First-principles data

* tetragonal MoSi2 (I4/mmm, tetragonal), C11b structure, (010)[100] shear, all other stress components relaxed: r²SCAN (remark: past the first instability in r2SCAN) separation of the molybdenum–silicon neighbours most extended by the load when sheared to 17.5% strain 2.819 Å, separation of the molybdenum–silicon neighbours most extended by the load when sheared to 21% strain 2.869 Å, separation of the molybdenum–silicon neighbours most extended by the load when sheared to 24.5% strain 2.921 Å, separation of the molybdenum–silicon neighbours most extended by the load when sheared to 28% strain 2.975 Å, separation of the molybdenum–silicon neighbours most extended by the load when sheared to 31.5% strain 3.030 Å, separation of the molybdenum–silicon neighbours most extended by the load when sheared to 35% strain 3.080 Å